{"compound": "amorphous Al2O3 with 7.2×10¹⁴ OH/cm²", "system": "reaction WOCl4 → WOCl3* + Cl* (with one of the surface's O pulled off it and onto the W in the product's settled form), 1.11 nm² supercell", "method": "optB88-vdW//r2SCAN+rVV10", "remark": "r2SCAN+rVV10 missed its lab check on barriers; a higher saddle may lie on the way; includes a surface proton's move; one patch of a glass that a learned potential made; other bonds change too; the slab has a lower form", "ΔE‡ (from the adsorbed state) [eV]": 0.67}
{"compound": "α-cristobalite SiO2(101) with single silanols (one OH per surface Si) at 4.9 per nm²", "system": "reaction O-SiH2(NEt2)* + O → O-SiH(NEt2)* + OH (hydrogen abstraction by a radical; following O-H* + SiH2(NEt2)2 → O-SiH2(NEt2)* + HNEt2; the grafted Si is bonded to one O of the surface), 1.63 nm² surface cell", "method": "rev-vdW-DF2//r2SCAN+rVV10", "remark": "not checked against measurements; a lower path may exist; a spin crossing wasn't calculated; the path was followed in a higher electronic state; the saddle may be that of another motion", "transition-state energy relative to the adsorbed state [eV]": 0.00, "apparent activation energy (TS relative to the separated reactants) [eV]": -0.19, "reverse activation energy from the adsorbed products [eV]": 6.45, "overall barrier height, largest energy difference between any state and a later, higher one, counting desorption [eV]": 6.01}